When AlCu (R-3m) is calculated with PET-MAD-S 1.6 (machine-learned potential), the energy relative to the P$\bar{1}$ phase is 116.5 meV atom⁻¹.